Computed values

Formula, System, Theory, Remark, ⁶⁹Ga isotropic hyperfine coupling [MHz], Dipolar hyperfine coupling T(⁶⁹Ga) (A∥ = A_iso + 2T) [MHz]
gallium nitride GaN, "complex of a Cd-on-Ga substitution and a Cd-on-Ga substitution, charge -1, spin 1/2, about Cs symmetry, nucleus: Ga with 4 N at 1.90 to 1.96 Å, 3.09 Å from the atom with the most spin", HSE, the isotropic part lacks core polarization, -13.3, -0.34